* HfNbSeTe3 (space group #6), neutral antisite Nb on the Te sublattice (Nb_Te) (site 2 of 3), 24-atom supercell, elemental reference states: PET-OMAD-S (machine-learned potential) (remark: doubtful: it includes the strain energy of another functional's geometry) formation energy E_f 3.4 eV
* Li5CuO4 (space group P-1), (100) surface, 13.2 Å film: PBEsol+U+D3(BJ) electron affinity 3.3 eV
* Mg4Pd2Ag3 (space group P-3m1), (10-10) surface, 15.6 Å film: r2SCAN density of states N(E) averaged over approximately EF ± 0.2 eV 0.363 states/eV per atom
* Mg3La4Ag (space group P4/mmm), Pd substituting for Ag, 1 in 4: r2SCAN energy of substitution -1.0 eV
* OSiY (space group #166): PBEsol (remark: without LO-TO splitting) highest-frequency Γ mode without LO–TO splitting 445 cm^-1
* cubic Zr2C (space group Fd-3m), (001) surface, 4.7 Å film: PBEsol surface energy σ 1.9 J m-2
* monoclinic manganese metagermanate(0 0 1) slab, thickness t = 5.2 Å: HSE06 (remark: not the ground state; doubtful: two programs disagree under PBEsol) maximum atom-resolved spin moment 4.217 Bohr magnetons
* In4AlP3Sb2 (space group I-4m2), (100) surface, 6.4 Å film: HSE06 average nearest-neighbor distance 2.590 angstrom, z_max − z_min of the slab's atomic positions 5.106 angstrom, min. internuclear distance 2.541 angstrom
* AlAs7Ga5In (space group #160), neutral vacancy on the Ga sublattice (V_Ga) (site 2 of 5), 42-atom host supercell: r2SCAN (remark: doubtful: the moment doesn't fit the electron count, so bands are partly filled on this k-mesh) net spin magnetisation per cell 1.424 Bohr magnetons, maximum atom-resolved spin moment 0.208 Bohr magnetons
* VCr2Mn (space group F-43m): r2SCAN+rVV10 (remark: doubtful) density of states N(E) averaged over approximately EF ± 0.2 eV 0.208 states/eV per atom, average electron speed at the Fermi level 3.617 10⁵ m/s, maximum atom-resolved spin moment 2.790 Bohr magnetons
* benitoite-type BaO9Si4, Be atom occupying a Si lattice site (Be_Si) (4-fold site), 1/8 substitution: SevenNet-0 (machine-learned potential) energy of substitution 5.0 eV
* BaNi2O8P2 (space group #148), Ge atom occupying a P lattice site (Ge_P), 1/8 substitution: PBEsol (remark: not the ground state; doubtful: the moment doesn't fit the electron count, so bands are partly filled on this k-mesh) net spin magnetisation per cell 15.14 Bohr magnetons, maximum atom-resolved spin moment 1.573 Bohr magnetons
* SeTe4Zn5 (space group #8): HSE06 computed band-gap energy 2.1 eV
* Au4HfSc(0 1 0) slab (space group #12), thickness t = 7.0 Å: r2SCAN+SOC (remark: doubtful: it includes the strain energy of another functional's geometry) surface energy σ 1.9 J m-2
* lutetium disilicate(0 1 0) slab (space group #14), thickness t = 5.3 Å: r2SCAN ionization potential (IP) 6.7 eV
* monoclinic iron(III) arsenate (space group #14), Ni atom occupying a Fe lattice site (Ni_Fe), 1/8 substitution: PBEsol (remark: not the ground state) maximum atom-resolved spin moment 3.789 Bohr magnetons